crystal	symmetry	case	functional	remark	result
CuAlP2Se6 monolayer with the CuInP2S6 prototype structure	-	relaxed from a polar start, dipole pointing up	DFT-LDA	not checked against measurements; another form is lower than the polar one	VBM relative to the vacuum level above -5.466 eV; conduction-band minimum (CBM) measured from the upper-surface vacuum level -4.015 eV
alpha-quartz SiO2	P3221	Mg on Si's site next to N on O's site, in its lowest form at each charge	HSE	depends on the cell's size; its two charges lie on unlike sites or axes; not checked against measurements	pressure coefficient of the (+1/0) charge transition level with respect to the valence band edge -7 meV/GPa; pressure dependence of the (+1/0) level depth below EC, d(EC − ET)/dP 112 meV/GPa
reaction 5 Sc(MeCp)3(g) + 9/2 SiCl4(g) → Sc5Si3(s) + 15 cyclo[C(CH2)CHCHCHCH](g) + 3/2 SiCl2(g) + 15 HCl(g)	-	-	r²SCAN+rVV10//rev-vdW-DF2	this method missed its lab check, putting depositions too far uphill	E_elec(products) − E_elec(reactants) 48.29 eV; thermodynamic driving force as ΔG of reaction at 200 °C, each gas at 1 bar 29.65 eV; thermodynamic driving force as ΔG of reaction at 300 °C, each gas at 1 bar 26.30 eV; thermodynamic driving force as ΔG of reaction at 400 °C, each gas at 1 bar 22.96 eV
the reaction NH3* + O* → NH2* + OH* on Al-terminated NiAl(100)	-	-	harmonic transition-state theory on RPBE//rev-vdW-DF2	a lower minimum lies just before the saddle	log10 of the site-normalized forward rate constant in s⁻¹ at unit coverages, 200 °C 11.9; log10 of the site-normalized forward rate constant in s⁻¹ at unit coverages, 300 °C 11.9; log10 of the site-normalized forward rate constant in s⁻¹ at unit coverages, 400 °C 11.8
clean Cu(111)	-	reaction N2H4 → NHNH2* + H* (dissociative adsorption), 0.88 nm² cell	transition-state theory on RPBE//r²SCAN+rVV10	r2SCAN+rVV10 missed its lab check on barriers	lg(r/s⁻¹) per free surface site, gas → TS, 1 Torr, 100 °C -15.0; lg(r/s⁻¹) per free surface site, gas → TS, 1 Torr, 200 °C -11.5; lg(r/s⁻¹) per free surface site, gas → TS, 1 Torr, 300 °C -9.2; lg(r/s⁻¹) per free surface site, gas → TS, 1 Torr, 400 °C -7.5
zircon-type HfSiO4	-	F_O-F_O associate, charge +1, spin 1/2, about C2 symmetry, nucleus: Si with 2 O at 1.63 Å and 2 F at 1.79 Å, with the most spin	HSE	this charge is never the stable one; the isotropic part lacks core polarization	²⁹Si HFC Axx (principal value of smallest magnitude) -1324 MHz; intermediate-magnitude principal value of the ²⁹Si hyperfine tensor -1330 MHz; ²⁹Si A-tensor eigenvalue of greatest magnitude -1485 MHz
BI3* → BI2* + I* on Mo(110)	-	-	harmonic transition-state theory on optB88-vdW//rev-vdW-DF2	the same calculation in rev-vdW-DF2 missed its lab check on barriers; no saddle, as the path falls straight to the products; a reactant or product has no intact minimum; further bonds break past the saddle	log10 of the forward rate coefficient in s⁻¹ at 200 °C 12.8; log10 of the forward rate coefficient in s⁻¹ at 300 °C 12.8; log10 of the forward rate coefficient in s⁻¹ at 400 °C 12.8; log10 γ at 300 °C, γ = reaction probability per gas-surface collision 0.0
Ga1 N1	-	Mo_i, charge +2, spin 1, about Cs symmetry, nucleus: Mo with 6 N at 2.08 to 2.43 Å and 5 Ga at 2.31 to 2.69 Å, part of the defect and with the most spin	DD-PBE0 on HSE06 geometries	transition-metal guests' couplings missed their lab check; the orbital term is left out, and may be large	isotropic ⁹⁵Mo hyperfine coupling a 74.7 MHz; anisotropic ⁹⁵Mo hyperfine constant b (A∥ = a + 2b) -11.2 MHz
As at the Σ7 (21-30)[0001] symmetric tilt grain boundary in hcp Ru	-	substituting on the most compressed Ru site, one solute atom per 0.61 nm²	r²SCAN	this method missed its lab check	solute segregation energy, referenced to a substitutional site in bulk Ru (negative values favour segregation) -1.56 eV
reaction H2O2* → 2 OH* on Rh(111) precovered with 1.9 (MeCp) per nm²	-	1.57 nm² cell	optB88-vdW//rev-vdW-DF2	the same calculation in rev-vdW-DF2 missed its lab check on clean surfaces' barriers; any barrier to entering the layer is left out	ETS − E(gas-phase reactant) -0.74 eV
CH3OH* → CH3O* + H* on Al/Ru-terminated RuAl(110)	-	-	rev-vdW-DF2	-	oxygen-hydrogen distance in the activated complex (bond being broken) 1.27 Å; imaginary frequency of the transition state (magnitude, rigid slab) 1100 1/cm; Bader charge on the adsorbate in the transition state (net) -0.46 e; zero-point energy correction to the forward activation energy -0.21 eV
monoclinic ZrO2	P21/c	Nb on Zr's site, net spin 0 μB at charge +1 and 1 μB at charge 0	HSE	-	(+/0) thermodynamic transition level above the valence band edge 3.82 eV; (+/0) thermodynamic transition level below the conduction band edge 1.47 eV